Calculated properties

We ran r²SCAN + T-matrix and Boltzmann transport on interstitial Cr in BN (space group F-43m) (neutral, 1e20 defects/cm³) (remark: this method missed its lab check; may not be converged in the phonon mesh; rough, as an atom is too loosely held to be harmonic) and found that its κ_L at 200 K is 144 W/mK, its κ_L at 400 K is 165 W/mK and its κ_L at 600 K is 163 W/mK.